According to HSE06, Hg at the Al position in rhombohedral lanthanum aluminate [R3̄c] (sublattice concentration 1/14) (remark: doubtful: it includes the strain energy of another functional's geometry) has an energy of substitution of 11.9 eV. According to SevenNet-0 (machine-learned potential), Mn at the Ti position (3-fold site) in hafnium titanium nitride Hf₂Ti₃N₄ [P3̄m1] (sublattice concentration 1/12) has an energy of substitution of 1.8 eV. At the PET-MAD-S 1.6 (machine-learned potential) level, B substituting for S (site 3 of 3) in Pt2S3 [C2/m] (1 in 18) (remark: doubtful: it includes the strain energy of another functional's geometry) shows an energy of substitution of 0.8 eV. According to PBEsol, S at the Se position (site 8 of 8) in Pb₅Zn₅Se₈Te₂ [P1] (sublattice concentration 1/16) (remark: doubtful: it relaxed to a cell whose proportions differ from the given one's by over 8%) has an energy of substitution of -0.1 eV. According to OFR2, Li at the Ag position (next to 10 Ag and 2 Al) in intermetallic Ag₂Al [P2/m] (sublattice concentration 1/16) (remark: doubtful: it includes the strain energy of another functional's geometry) has an energy of substitution of -0.6 eV. According to r²SCAN+rVV10, Ga at the Bi position (site 1 of 2) in β-bismuth tantalate (sublattice concentration 1/4) has an energy of substitution of -0.7 eV. According to LDA, Al at the Zn position (site 2 of 3) in Zn₃S₂Se [P2₁] (sublattice concentration 1/12) (remark: doubtful: it includes the strain energy of another functional's geometry) has an energy of substitution of 1.1 eV. At the PBEsol level, Cl substituting for O in KBa2BiO [P2/m] (1 in 6) shows an energy of substitution of 1.4 eV. According to optB88-vdW, Sb substituting for P in CsVP2S7 [C2] (1 in 6) (remark: doubtful: it includes the strain energy of another functional's geometry) has an energy of substitution of 0.8 eV. According to r2SCAN, Cd at the Ti position (10-fold site) in intermetallic Ti₃Cu₄ [I4/mmm] (sublattice concentration 1/15) has an energy of substitution of 0.9 eV. At the HSE06 level, Ca at the Ba position in hexagonal perovskite barium nickelate (sublattice concentration 1/6) shows an energy of substitution of 0.8 eV. According to HSE06+D3(BJ), As substituting for Te (site 2 of 4) in InGa7Te4S4 [P3m1] (1 in 12) has an energy of substitution of 1.0 eV. According to LDA, Mg substituting for V in NbVO5 [Pnma] (1 in 4) (remark: doubtful: it includes the strain energy of another functional's geometry) has an energy of substitution of 7.5 eV. At the PBEsol level, Pb at the In position in scandium indium sulfide ScInS₂ [R3̄m] (sublattice concentration 1/7) (remark: doubtful) shows an energy of substitution of 0.6 eV. According to HSE06+D3(BJ), Sb substituting for S (site 5 of 7) in HfSn3S7Se [Cm] (1 in 14) (remark: doubtful: it includes the strain energy of another functional's geometry) has an energy of substitution of 2.5 eV. According to MACE-MPA-0+D3(BJ) (machine-learned potential), Ge at the Sb position in Sb₂STe₂ [R3̄m] (sublattice concentration 1/14) has an energy of substitution of 0.1 eV.